Computed values

Formula & Symmetry & Case & Functional & Result \\
\hline
BiY$_3$O$_7$ & P-1 & (102) slab, top layer 3 O, then 3 O and O & r²SCAN & occupied surface-state energy referenced to the valence band top 0.45 eV; empty surface state depth below E$_C$ 0.19 eV; half the trace of the surface stress tensor (tensile positive) 2.3 N/m \\
MoErO$_4$F & P2$_1$/c & substitutional Co impurity at the Mo site & r²SCAN with HSE06 band edges & ZPL energy for hole capture by the -2 charge state 2.93 eV; relaxation energy for hole capture in charge state -2 0.89 eV; mean phonon energy of the q → q + 1 hole-capture transition with q = -2 71 meV; lower limit of the Huang-Rhys parameter for hole capture at q = -2 12.5; crossing-point barrier for nonradiative multiphonon hole capture by the center in charge state -2 1.18 eV; photoluminescence peak energy for radiative recombination of a valence-band hole with the defect in charge state -2 2.05 eV \\
Sn$_3$Ca$_9$O$_2$ & P-3m1 & (10-10) slab, top layer CaSn, then 2 Ca, from the bulk band edges & HSE & ionization energy 3.62 eV \\
CrVB$_3$ & Cmcm & (001) slab, top layer CrVB3, then CrVB3 & r²SCAN & half the trace of the surface stress tensor (tensile positive) 3.5 N/m \\